* ordered GeSe0.5S0.5 (space group Pmn2_1), interstitial hydrogen (H_{i}): r2SCAN+rVV10, against HSE06's band edges position of the defect's donor level below E_CBM 0.66 eV, acceptor level position above Ev 0.85 eV, distance of the deepest charge transition level from the closer band edge 0.66 eV, formation energy of interstitial H⁺ with the Fermi level at the valence band maximum 0.64 eV
* ilmenite-type sodium niobium oxide (space group R-3), interstitial hydrogen (H_{i}): r2SCAN, against HSE06's band edges position of the defect's donor level below E_CBM 1.46 eV, acceptor level position above Ev 4.37 eV, distance of the deepest charge transition level from the closer band edge 1.46 eV, ΔE_form(H_i, q = +1, EF = E_VBM) for a H2 gas reservoir -2.43 eV
* YAl7N8 (space group Pmc2_1), beryllium on the aluminum site (BeAl): r2SCAN, against HSE06's band edges position of the defect's donor level below E_CBM 2.94 eV, acceptor level position above Ev 1.47 eV, distance of the deepest charge transition level from the closer band edge 1.47 eV
* In4SnSe4 (space group I-4), interstitial hydrogen (H_{i}): r2SCAN+rVV10, against HSE06's band edges position of the defect's donor level below E_CBM 0.22 eV, acceptor level position above Ev 1.09 eV, distance of the deepest charge transition level from the closer band edge 0.22 eV, formation energy of interstitial H⁺ with the Fermi level at the valence band maximum 0.57 eV
* Li2BaGeS4 (space group I-42m), phosphorus on the sulfur site (PS): r2SCAN, against HSE06's band edges position of the defect's donor level below E_CBM 2.65 eV, acceptor level position above Ev 1.62 eV, distance of the deepest charge transition level from the closer band edge 1.62 eV, classical energy barrier to non-radiative capture at the defect 0.76 eV
* NaDyTe2 (space group R-3m), interstitial H: r2SCAN+rVV10, against HSE06's band edges (remark: 4f levels left out) position of the defect's donor level below E_CBM 1.13 eV, acceptor level position above Ev 0.64 eV, distance of the deepest charge transition level from the closer band edge 0.64 eV
* AlSi4C4N (space group Cmc2_1), interstitial copper (Cu_{i}): r2SCAN, against HSE06's band edges position of the defect's donor level below E_CBM 0.33 eV, distance of the deepest charge transition level from the closer band edge 0.33 eV
* Cu2AlBTe4 (space group I-4), interstitial hydrogen (H_{i}): r2SCAN, against HSE06's band edges position of the defect's donor level below E_CBM 1.74 eV, acceptor level position above Ev 0.18 eV, distance of the deepest charge transition level from the closer band edge 0.18 eV, formation energy of interstitial H⁺ with the Fermi level at the valence band maximum 1.42 eV
* Sc3ZrRh4SbTe3 (space group P-43m), interstitial hydrogen (H_{i}): r2SCAN, against HSE06's band edges position of the defect's donor level below E_CBM 0.69 eV, acceptor level position above Ev 0.52 eV, distance of the deepest charge transition level from the closer band edge 0.52 eV, ΔE_form(H_i, q = +1, EF = E_VBM) for a H2 gas reservoir 1.33 eV
* vacancy-ordered double perovskite cesium hexachlorohafnate, sulfur on the chlorine site (SCl): r2SCAN+rVV10, against HSE06's band edges position of the defect's donor level below E_CBM 3.82 eV, acceptor level position above Ev 2.65 eV, distance of the deepest charge transition level from the closer band edge 2.65 eV, acceptor-related photoluminescence band maximum ħω_max 1.77 eV, classical energy barrier to non-radiative capture at the defect 0.70 eV
* ordered ReSe1.5S0.5 (space group P-1), interstitial hydrogen (H_{i}): a hydrogen-like model (on r2SCAN+rVV10's band mass) (remark: a hydrogen-like estimate) position of the defect's donor level below E_CBM 0.13 eV, distance of the deepest charge transition level from the closer band edge 0.13 eV
* Mg2TiO4 (space group P4122), interstitial H: r2SCAN, against HSE06's band edges position of the defect's donor level below E_CBM 1.28 eV, distance of the deepest charge transition level from the closer band edge 1.28 eV, ΔE_form(H_i, q = +1, EF = E_VBM) for a H2 gas reservoir -1.98 eV
* monoclinic yttrium oxytungstate, Mn dopant on an Y site: r2SCAN, against HSE06's band edges position of the defect's donor level below E_CBM 2.67 eV, deepest-level depth for Mn 2.17 eV, acceptor level position above Ev 2.77 eV
* ordered Cd0.75Zn0.25Te (space group P3m1), interstitial hydrogen (H_{i}): r2SCAN+rVV10, against HSE06's band edges position of the defect's donor level below E_CBM 0.82 eV, acceptor level position above Ev 0.79 eV, distance of the deepest charge transition level from the closer band edge 0.79 eV, formation energy of interstitial H⁺ with the Fermi level at the valence band maximum 1.20 eV
* Al16P8I13Br11 (space group P1), tellurium on the iodine site (TeI): r2SCAN, against HSE06's band edges position of the defect's donor level below E_CBM 2.75 eV, acceptor level position above Ev 1.08 eV, distance of the deepest charge transition level from the closer band edge 1.08 eV, acceptor-related photoluminescence band maximum ħω_max 1.58 eV, classical energy barrier to non-radiative capture at the defect 1.60 eV
* Ag2BeSiTe4 (space group I-4), interstitial hydrogen (H_{i}): r2SCAN, against HSE06's band edges position of the defect's donor level below E_CBM 1.06 eV, acceptor level position above Ev 0.64 eV, distance of the deepest charge transition level from the closer band edge 0.64 eV, ΔE_form(H_i, q = +1, EF = E_VBM) for a H2 gas reservoir 1.19 eV
* (S12)(CO2) (space group R-3m), phosphorus on the sulfur site (PS): r2SCAN+rVV10, against HSE06's band edges position of the defect's donor level below E_CBM 2.55 eV, acceptor level position above Ev 2.20 eV, distance of the deepest charge transition level from the closer band edge 1.19 eV, acceptor-related photoluminescence band maximum ħω_max 1.98 eV, classical energy barrier to non-radiative capture at the defect 4.56 eV
* AgAsS2 (space group R-3), P on S's site: r2SCAN, against HSE06's band edges position of the defect's donor level below E_CBM 1.68 eV, acceptor level position above Ev 0.97 eV, distance of the deepest charge transition level from the closer band edge 0.97 eV, acceptor-related photoluminescence band maximum ħω_max 1.08 eV, classical energy barrier to non-radiative capture at the defect 0.99 eV
* GaAl(BO3)2 (space group P2/c), F on O's site: r2SCAN, against HSE06's band edges position of the defect's donor level below E_CBM 1.18 eV, deepest-level depth for F 1.18 eV
* HfOSe (space group P2_13), nitrogen on the oxygen site (NO): r2SCAN+rVV10, against HSE06's band edges position of the defect's donor level below E_CBM 3.01 eV, EA − EV of the dopant 0.50 eV, distance of the deepest charge transition level from the closer band edge 0.50 eV
* CuAlSi2As4 (space group I-4), interstitial hydrogen (H_{i}): r2SCAN, against HSE06's band edges position of the defect's donor level below E_CBM 0.75 eV, acceptor level position above Ev 0.66 eV, distance of the deepest charge transition level from the closer band edge 0.66 eV, formation energy of interstitial H⁺ with the Fermi level at the valence band maximum 1.22 eV
* pyrochlore lutetium digermanate (space group Fd-3m), interstitial copper (Cu_{i}): r2SCAN, against HSE06's band edges position of the defect's donor level below E_CBM 0.42 eV, acceptor level position above Ev 4.98 eV, distance of the deepest charge transition level from the closer band edge 1.76 eV
* ZnBe3Te4 (space group Pmn2_1), interstitial hydrogen (H_{i}): r2SCAN+rVV10, against HSE06's band edges position of the defect's donor level below E_CBM 1.92 eV, acceptor level position above Ev 0.67 eV, distance of the deepest charge transition level from the closer band edge 0.67 eV, formation energy of interstitial H⁺ with the Fermi level at the valence band maximum 1.56 eV
* Mg31Zn8GeO40 (space group P4/m), interstitial hydrogen (H_{i}): r2SCAN, against HSE06's band edges position of the defect's donor level below E_CBM 1.05 eV, acceptor level position above Ev 1.87 eV, distance of the deepest charge transition level from the closer band edge 1.05 eV, formation energy of interstitial H⁺ with the Fermi level at the valence band maximum 1.22 eV
* MgZn2As2 (space group P-3m1), interstitial hydrogen (H_{i}): r2SCAN, against HSE06's band edges position of the defect's donor level below E_CBM 0.02 eV, acceptor level position above Ev 0.66 eV, distance of the deepest charge transition level from the closer band edge 0.02 eV, formation energy of interstitial H⁺ with the Fermi level at the valence band maximum 1.46 eV
* YScS3 (space group R3c), magnesium on the scandium site (MgSc): r2SCAN, against HSE06's band edges position of the defect's donor level below E_CBM 2.46 eV, EA − EV of the dopant 0.55 eV
* Ga3AlO6 (space group R3), interstitial F: r2SCAN, against HSE06's band edges position of the defect's donor level below E_CBM 3.04 eV, acceptor level position above Ev 2.23 eV, distance of the deepest charge transition level from the closer band edge 2.23 eV
* AgBeGaTe3 (space group Cm), interstitial hydrogen (H_{i}): r2SCAN+rVV10, against HSE06's band edges position of the defect's donor level below E_CBM 0.81 eV, acceptor level position above Ev 0.42 eV, distance of the deepest charge transition level from the closer band edge 0.42 eV, formation energy of interstitial H⁺ with the Fermi level at the valence band maximum 1.41 eV
* In2Ga4Al2SbAs7 (space group Pm), interstitial hydrogen (H_{i}): r2SCAN+rVV10, against HSE06's band edges position of the defect's donor level below E_CBM 0.64 eV, acceptor level position above Ev 0.55 eV, distance of the deepest charge transition level from the closer band edge 0.55 eV, formation energy of interstitial H⁺ with the Fermi level at the valence band maximum 1.42 eV
* Be4Si3BC3N (space group R3m), interstitial hydrogen (H_{i}): r2SCAN, against HSE06's band edges position of the defect's donor level below E_CBM 1.12 eV, acceptor level position above Ev 0.23 eV, distance of the deepest charge transition level from the closer band edge 0.23 eV, formation energy of interstitial H⁺ with the Fermi level at the valence band maximum 2.40 eV
* bismuth pyrotitanate (space group Ima2), interstitial sodium (Na_{i}): r2SCAN, against HSE06's band edges position of the defect's donor level below E_CBM 0.41 eV, distance of the deepest charge transition level from the closer band edge 0.41 eV
* ordered MgSe1.5S0.5 (space group R-3), interstitial hydrogen (H_{i}): r2SCAN, against HSE06's band edges position of the defect's donor level below E_CBM 1.61 eV, acceptor level position above Ev 1.15 eV, distance of the deepest charge transition level from the closer band edge 1.15 eV, ΔE_form(H_i, q = +1, EF = E_VBM) for a H2 gas reservoir 0.30 eV